compound, system, theory, remark, result
parallel-plate capacitor of wurtzite-type Al0.67Sc0.33N(0001) with both Mo(110) plates grounded, "8 cation planes thick, ordered alloy with zigzag chains of the rarer cation, bcc Mo strained to fit the film, abrupt single-domain model, with 1 N removed and 1 O added for each outermost cation at its top interface", TASK on r2SCAN+rVV10 geometries, not checked against measurements, difference in average electron barrier height of the two interfaces (polarization up minus down) -0.35 eV
orthorhombic (Pca2_1) ZrO2(001) ferroelectric capacitor with Mo(110) electrodes at zero bias, "8 cation planes thick, bcc Mo strained to fit the film, abrupt single-domain model, polarization counted from cubic fluorite, with 1/2 O added and 1/2 H added for each outermost cation at its top interface", LDA on r2SCAN+rVV10 geometries, not checked against measurements, difference in average electron barrier height of the two interfaces (polarization up minus down) 0.06 eV; energy per unit area for upward polarization relative to downward -0.15 J/m²
orthorhombic (Pca2_1) HfO2(001) ferroelectric capacitor with W(110) electrodes at zero bias, "8 cation planes thick, bcc W strained to fit the film, abrupt single-domain model, polarization counted from cubic fluorite, with 1 O added for each outermost cation at its top interface", LDA on r2SCAN+rVV10 geometries, not checked against measurements, difference in average electron barrier height of the two interfaces (polarization up minus down) -0.38 eV; energy per unit area for upward polarization relative to downward -0.02 J/m²
a shorted capacitor of polar (Pca21) Hf0.5Zr0.5O2 (001) between Ti-ended TiN(111) electrodes, "8 cation planes thick, ordered alloy, rock-salt TiN strained to fit the film, abrupt single-domain model, polarization counted from cubic fluorite, with 1/2 O added and 1/2 H added for each outermost cation at its top interface", RPBE on r2SCAN+rVV10 geometries, not checked against measurements, difference in average electron barrier height of the two interfaces (polarization up minus down) 0.39 eV; energy per unit area for upward polarization relative to downward -0.21 J/m²